Task: estimate the HSE06 on r2SCAN geometries result for an In atom (bonded to 5 O; 3.01 Å from the defect) at interstitial H (charge -1; as H on metal; nearest metals In at 1.9 Å, Zn at 2.0 Å, In at 2.2 Å, In at 3.0 Å and In at 3.4 Å) in amorphous ternary oxide containing indium and zinc in a mole ratio of 1 to 1 (remark: such values missed their lab check, which had only other elements; a learned potential made the glass; usually not the lowest form at this charge; includes a lasting rearrangement of the glass; the sign means little, as η is near 1).
Answer: quadrupole coupling C_Q of ¹¹⁵In -118 MHz